First-principles data

Calculations on a C atom (in C5HF4O2; bonded to 2 C and O) of reacted hexafluoroacetylacetone (enol) (split into C5HF4O2 (on Ti), 2 × F (on Ti) and H (on Ti)) on adsorbate-free Ti(0001) (θ = 0.84 nm⁻²) with PBEsol ΔSCF on r²SCAN+rVV10 geometries (remark: not checked against measurements; other products may be lower) yield a core-level C 1s binding-energy shift (relative to C bonded to O and 2 C in gaseous Hhfac, 1.31, 1.36 and 1.52 Å from its heavy neighbours, after adding the adsorbate-free surface's work function) of -3.25 eV. With PBEsol ΔSCF on r²SCAN+rVV10 geometries, we obtain for a surface Co atom (bonded to 9 Co, and to C and O of the adsorbate; 0.1 Å above the adsorbate-free surface's top heavy atom) beside the adsorbed product of the step OMe* → H2C=O* + H* (earlier: OMe is adsorbed alone) on adsorbate-free Co(0001) (θ = 1.19 nm⁻²) (remark: the product may have lower forms; about the mean of a spin-split line) a core-level Co 2p3/2 binding-energy shift (relative to the substrate's own line) of -0.03 eV. With ωB97M-V/SMD//B3LYP-D4, we obtain for the BF2-OSi(OH)3 + H2PO4⁻ reaction in water (B–O cleavage, borosilicate glass cluster model) (extra explicit waters: 3, etchant: 1 M, mechanism: associative) (remark: this method missed its lab check) an electronic energy of the reactant complex relative to the separated reactants of -65.6 kJ/mol, an electronic energy of the intermediate relative to the separated reactants (adduct) of -132.7 kJ/mol and an electronic energy of the product complex relative to the separated reactants of -129.0 kJ/mol. With r²SCAN+rVV10 on rescaled rev-vdW-DF2 geometries, we obtain for N ingress at the Si-terminated (111) face of TiSi2 (C54) (axes a < b < c, 1.5 N atoms/nm², from its most stable site up to 2.15 Å deep to that 2.15 to 4.3 Å deep) (remark: not checked against measurements; the clean surface is partly reconstructed; not the effective barrier, as the route passes a lower minimum that would trap the atom) an energy of the saddle point relative to the starting site (without zero-point energy) of 1.37 eV. With r2SCAN, we obtain for a Zn atom (bonded to 4 O; 2.43 Å from the defect) at interstitial H (charge -1; as a hydroxyl; nearest metals Zn at 2.4 Å, In at 2.7 Å, In at 2.8 Å, In at 2.8 Å and Ga at 3.4 Å) in amorphous oxide with a metal composition of In:Ga:Zn = 4:2:3 (remark: not checked against measurements; a learned potential made the glass; it may ionize in a larger cell; metals trap two of the electrons, and in HSE06 such forms are almost never as stable as charge +1; includes a lasting rearrangement of the glass; without the cell's charged background, about 0.2 eV higher per unit of positive charge; with the core hole its sign may differ) an initial-state Zn 1s binding-energy shift (relative to its element's mean in the defect-free film) of 0.38 eV and an initial-state Zn 1s binding-energy shift (relative to the same atom without the defect) of -0.14 eV. With r2SCAN, we obtain for the complex formed by substitutional In on the Ga site and substitutional Si on the Ga site in GaN (charge +1, C1 symmetry, local vibrational mode: the 3rd highest of 7, mainly a stretch of N-Si) (remark: may lie within the host's longitudinal optical band) an isotope shift of the harmonic wavenumber (³⁰Si in place of ²⁸Si at the defect's Si) of -3.8 cm-1 and an isotope shift of the harmonic wavenumber (¹⁵N in place of ¹⁴N at an N 1.78 Å from the defect's Si) of -14.8 cm-1. With PBEsol on HSE06 geometries, we obtain for Mn on Al's site in wurtzite AlN in P63mc (charge +1, spin 3/2, about Cs symmetry, nucleus: N with 1 Mn at 1.87 Å and 3 Al at 1.93 to 1.95 Å, 1.87 Å from the atom with the most spin, mean of 2 alike) an isotropic ¹⁴N hyperfine coupling a of -1.95 MHz, an axial ¹⁴N hyperfine coupling b (A∥ = a + 2b) of -1.53 MHz, a quadrupole coupling eQVzz/h of ¹⁴N of 1.75 MHz and a net spin on the atom (in its Voronoi cell) of 0.016 electrons. Calculations on a C atom (in C11H10Co2O5; bonded to O and Co, and to 4 W of the surface) of the adsorbed product of the step CCTBA → CO* + C11H10Co2O5* (CCTBA dissociates at its Co-C bond) on adsorbate-free W(110) (θ = 0.88 nm⁻²) with PBEsol ΔSCF on r²SCAN+rVV10 geometries (remark: not checked against measurements; the product may have lower forms) yield a core-level C 1s binding-energy shift (relative to C bonded to O and Co in gaseous CCTBA, a mean over 6 such atoms, after adding the adsorbate-free surface's work function) of -3.55 eV. Calculations on the gas-phase oxidative addition Rh(MeCp) + GeH4 → RhH(GeH3)(MeCp) with ωB97X-D3(BJ) yield a Hirshfeld charge on the Rh in the first reactant of 0.23 e, a Ge-H distance (reacting bond in the second reactant) of 1.53 Å, a Ge-H Mayer bond order (reacting bond in the second reactant) of 0.96 and a Hirshfeld charge on the Ge in the second reactant of 0.24 e. With harmonic transition-state theory on RPBE//rev-vdW-DF2, we obtain for the reaction (CH3)3CNH2* → CH3C(CH2)(CH3)NH2* + H* on Mo(110) precovered with 10.7 CO per nm² (1.12 nm² cell) (remark: any barrier to entering the layer is left out; may be too fast, as any rise to the separated fragments isn't counted) a log10 of the reaction probability per collision from the gas (300 °C, if the layer doesn't block it) of -33.9. Calculations on interstitial boron at the coincidence boundary between the (110) face of tetragonal WSi2 and the N-terminated TiN(111) surface (0.71 nm² of interface per solute atom, surface cell ratio 4:9, relative rotation 0.2°, residual TiN strain 1.2% / 0.4%) with PBEsol (remark: not checked against measurements; an idealized interface, with no sites tried inside the TiN) yield a segregation energy from an interstitial site in bulk WSi2 (negative if bound) (most stable site) of -2.62 eV. With r²SCAN+rVV10//rev-vdW-DF2, we obtain for the reaction Al(CH3CH(CH2)CH3)Cl* → Al(CH3CH(CH2)CH3)* + Cl* on Al/Cu-terminated η2-CuAl(001) (axes b < c < a) (remark: this method puts whole depositions too far uphill) a reaction energy (each species adsorbed separately) of 0.23 eV. Calculations on an As dangling bond (back-bonded to two Ga and one In) with added Cl near the Al2O3/In0.5Ga0.5As(110) interface (interface 2: lower (110) face of In0.5Ga0.5As abutting Al2O3, 1.0 Å into In0.5Ga0.5As) with HSE06 (remark: one site in one model; the passivant doesn't stay bonded at the defect; the defect moves or rebonds away from this site) yield a net spin moment (charge state -1) of 1 μB, a length of the Cl atom's shortest bond, to Ga (charge state -1) of 2.209 Å, an intrinsic atomic orbital (IAO) charge of the Cl atom (charge state -1) of -0.23 e and a largest Hirshfeld spin of one atom, on As (charge state -1) of 0.48 μB. Calculations on substitutional Er on the Si site in ZrSiO4 in #141 with HSE06 (remark: this charge state isn't settled) yield a distance from the Er atom to its nearest neighbour, O (charge +3) of 1.99 Å, a displacement of the Er atom from the lattice site (charge +3) of 1.58 Å, a distance from the Er atom to its nearest neighbour, O (charge +2) of 2.02 Å, a displacement of the Er atom from the lattice site (charge +2) of 1.39 Å, a distance from the Er atom to its nearest neighbour, O (charge -1) of 1.99 Å and a displacement of the Er atom from the lattice site (charge -1) of 0.07 Å. Calculations on an O atom (neighbours Ga at 1.83 Å (which has 4 O), Ga at 1.85 Å (4 O), Zn at 2.36 Å (5 O)) in amorphous In-Ga-Zn oxide (In:Ga:Zn = 1:3:6) (defect-free, quenched sample 5, 1 eV broadening, energy scale calibrated to ZnO's measured peak) with LAK with a full core hole on r²SCAN geometries (remark: not checked against measurements; a learned potential made the glass) yield a peak cross-section of the O K-edge absorption (1st of 3 peaks) of 1.23 Mb, a peak cross-section of the O K-edge absorption (2nd of 3 peaks) of 0.48 Mb and a peak cross-section of the O K-edge absorption (3rd of 3 peaks) of 0.39 Mb. Calculations on the reaction SiH3CH3* → CH3* + SiH3* on Si-terminated MnP-type RhSi(011) (axes b < a < c) precovered with 8.8 CH3 per nm² (A = 1.58 nm²) with rev-vdW-DF2 (remark: this method missed its lab check on clean surfaces' barriers; the layer has a lower arrangement that the search missed; counts from the reactant's rearranged layer; the top may be too high, as its layer is in a higher form than the reactant's; the search may have missed a lower arrangement of the layer; only an estimate, as no saddle converged) yield an energy of the transition state relative to the gas-phase reactant of 3.11 eV. Calculations on perovskite SrZrO3 with 1 Y_Zr and 1 Nb_Zr substitutions in 8 formula units (lowest-energy config. found, stress = 0, SG P-1) with HSE06 on r²SCAN+rVV10 geometries (remark: not checked against measurements) yield a calculated band gap of 4.39 eV. Calculations on an isolated [100] nanowire with a diameter of 1.06 nm, made of Os2Al3 in #139 (20 atoms/cell, cell formula Al12Os8, 300 K, I ∥ wire axis) with RPBE on rescaled r²SCAN geometries (remark: not checked against measurements; functionals differ widely on its moments) yield a ballistic conductance (Fermi level shifted by -0.2 eV) of 7.85 G₀, a ballistic conductance (Fermi level shifted by -0.1 eV) of 7.72 G₀, a ballistic conductance (Fermi level shifted by +0.1 eV) of 8.08 G₀ and a ballistic conductance (Fermi level shifted by +0.2 eV) of 7.38 G₀. Calculations on the complex formed by substitutional N on the O site and substitutional Nb on the Zr site in monoclinic ZrO2 in #14 (charge +1, spin 1/2, on the O site with 3 Zr at a mean 2.09 Å, about C1 symmetry, nucleus: Nb with 6 O at 1.91 to 2.23 Å and 1 N at 2.02 Å, part of the defect, 2.02 Å from the atom with the most spin) with r²SCAN on HSE06 geometries (remark: not checked against measurements; this charge is never the stable one; the sign means little, as η is near 1) yield a quadrupole coupling eQVzz/h of ⁹³Nb of 53.4 MHz. Calculations on gaseous Al(SH)3 (name: tris(sulfanyl)aluminium) with binary-encounter-Bethe (BEB) theory on G0W0 levels//ωB97X-D3(BJ) (remark: not checked against measurements) yield a total electron-impact ionization cross section at 12 eV of 0.916 Å², a total electron-impact ionization cross section at 15 eV of 3.30 Å², a total electron-impact ionization cross section at 20 eV of 7.36 Å², a total electron-impact ionization cross section at 30 eV of 12.3 Å², a total electron-impact ionization cross section at 50 eV of 15.3 Å² and a total electron-impact ionization cross section at 70 eV of 15.3 Å². With r2SCAN, we obtain for a Zn atom (bonded to 5 O; 3.85 Å from the defect) at an O vacancy (charge 0; the missing O was bonded to 2 In, 1 Ga and 1 Zn; nearest metals In at 1.7 Å, Ga at 1.8 Å, In at 2.7 Å, Zn at 2.7 Å and Ga at 3.6 Å) in amorphous oxide with a metal composition of In:Ga:Zn = 3:1:2 (remark: such values missed their lab check; a learned potential made the glass; the sign means little, as η is near 1) a quadrupole coupling C_Q of ⁶⁷Zn of -15.7 MHz and a field-gradient asymmetry η of 1. With HSE06 ΔSCF, we obtain for an O atom (bonded to 2 Si at 1.61 to 1.65 Å with an angle of 143°; 4.2 Å from the defect's centre; 0.6 Å into the amorphous SiO2 from the Si0.75Ge0.25/SiO2 interface at the channel's upper face) at a Si vacancy with added H (charge -1; 2.6 Å into the Si0.75Ge0.25 from the Si0.75Ge0.25/SiO2 interface at the channel's upper face) in a stack of HfO2/SiO2 on strained Si0.75Ge0.25(001) with the in-plane lattice constant of Si (remark: atoms' shifts narrowly missed their lab check; one small model of the interface; the alloy is an ordered stand-in) a core-level O 1s binding-energy shift (relative to the mean line inside the amorphous SiO2 on the channel's upper face without the defect) of -0.89 eV. With harmonic transition-state theory on RPBE//rev-vdW-DF2, we obtain for Hf(CH3O)* + H* -> Hf* + CH3OH* on HfN(100) (Hf/N termination) (remark: the saddle is only one stage's, and another may be higher; DFT didn't follow the whole path) a log10 of the forward rate constant in s⁻¹ (200 °C, per site at unit coverages) of -16.3, a log10 of the forward rate constant in s⁻¹ (300 °C, per site at unit coverages) of -11.2, a log10 of the forward rate constant in s⁻¹ (400 °C, per site at unit coverages) of -7.7 and a log10 of the backward rate constant in s⁻¹ (300 °C, per site at unit coverages) of 9.0. With r²SCAN+rVV10, we obtain for Pb/Hf(0001) (single adatom) (remark: this method missed its lab check on metal adatoms; the slab's magnetism may be an artefact) an adsorption energy from the free atom (negative if bound) of -4.084 eV. With LC-ωPBE-D3(BJ)/SMD//B3LYP-D4 with no outer waters and a literature proton hydration energy, we obtain for the one-electron reduction of aqueous [TiCl3(OH)(H2O)2] to [TiCl3(OH)(H2O)2]⁻ (remark: the same calculation in ωB97M-V/SMD missed its lab check; the method's mean absolute error on like measurements is 0.44 V) a standard reduction potential vs SHE of 0.32 V. With RPBE//r²SCAN+rVV10, we obtain for the reaction O-H* + Ga(NMe2)3 → O-Ga(NMe2)2* + HNMe2 (first ligand exchange) on hydroxylated bixbyite In2O3(111), OH_br density = 3.4 nm⁻² (br = bridging) (surface supercell of 1.78 nm²) (remark: not checked against measurements; includes a rearrangement after desorption; the path is probably at a poor site) a desorption energy of the gaseous product of -0.25 eV. With HSE06 on r²SCAN geometries, we obtain for an O atom (bonded to 1 Ga and 3 Zn; 2.84 Å from the defect) at an O vacancy holding one H (charge +1; as H on metal; the missing O was bonded to 1 Ga and 2 Zn; nearest metals Ga at 1.8 Å, Zn at 1.9 Å, Zn at 2.4 Å, Zn at 3.3 Å and Zn at 3.4 Å) in amorphous Ga-Zn oxide (Ga:Zn = 1:2) (remark: such values missed their lab check; a learned potential made the glass) a quadrupole coupling C_Q of ¹⁷O of -2.60 MHz. With HSE06 on r²SCAN+rVV10 geometries, we obtain for layered hexagonal (held flat) AlN with Zn on 8.33% of the cation sites and Hf on 8.33% of the cation sites (clamped to the wurtzite phase's (0001) plane at 0% biaxial strain, one quasi-random Al40Zn4Hf4N48 cell) (remark: this method missed its lab check) a calculated band gap (counting any defect levels) of 3.26 eV. With PBEsol ΔSCF on r²SCAN+rVV10 geometries, we obtain for an N atom (bonded to 2 C and Zr, and to Ta of the surface; N-C 1.47 Å, N-Zr 2.40 Å, N-surface Ta 2.31 Å; one of 2 alike) of intact adsorbed ZrCp(NMe2)3 on distorted, bare (100) slab of cubic TaN (θ = 0.65 nm⁻²) (remark: not checked against measurements; the thin slab distorts; the surface is metastable, as it has a lower form; the slab is probably too thin, so it may be 0.4 eV off) a core-level N 1s binding-energy shift (relative to N bonded to 2 C and Zr in gaseous ZrCp(NMe2)3, a mean over 3 such atoms, after adding the adsorbate-free surface's work function) of -0.35 eV. With transition-state theory on RPBE//r²SCAN+rVV10, we obtain for the reaction NH3 → NH2* + H* (dissociative adsorption) on pristine Rh(111) surface (surface supercell of 0.99 nm²) (remark: r2SCAN+rVV10 missed its lab check on barriers; its electronic state is in doubt; r2SCAN+rVV10's magnetism here may be an artefact) a log10 of the rate of crossing the barrier in s⁻¹ (from the gas at 1 Torr, per free site, 300 °C) of -5.6, a log10 of the rate of crossing the barrier in s⁻¹ (from the gas at 1 Torr, per free site, 400 °C) of -4.4, a log10 of the rate constant of crossing the barrier in s⁻¹ (from the adsorbed state, 100 °C) of -6.2, a log10 of the rate constant of crossing the barrier in s⁻¹ (from the adsorbed state, 200 °C) of -2.3, a log10 of the rate constant of crossing the barrier in s⁻¹ (from the adsorbed state, 300 °C) of 0.3 and a log10 of the rate constant of crossing the barrier in s⁻¹ (from the adsorbed state, 400 °C) of 2.1. With r²SCAN ΔSCF on HSE06 geometries, we obtain for an O atom (bonded to 1 Si at 1.56 Å and 1 Hf at 2.01 Å with an angle of 126°; 5.9 Å from the defect's centre; 0.1 Å into the amorphous HfO2 from the SiO2/HfO2 interface nearest the channel's upper face) at an O vacancy (charge 0; 0.9 Å into the amorphous SiO2 from the SiO2/HfO2 interface nearest the channel's upper face) in a stack of HfO2/SiO2 on Si(001) (remark: atoms' shifts narrowly missed their lab check; one small model of the interface; includes a wider rearrangement of the stack; its carriers may lie in a trap of the stack's own; atoms move off their sites; a lower structure may be missing) a core-level O 1s binding-energy shift (relative to the same atom without the defect) of 0.04 eV. With B3LYP-D4/C-PCM, we obtain for the second saddle point on the aqueous H2SO5 oxidation pathway of the Si-Si bond of SiH2F-SiH3, a silicon cluster model (3 further explicit waters, etchant at 1 mol/L, its parts already together, multistep oxidation; at this point: Si-O forms, Si-Si breaks, O-O breaks and 2 H transfers) a Si-Si distance (bond to the leaving group) of 2.435 Å and a magnitude of the imaginary frequency of 485 cm-1.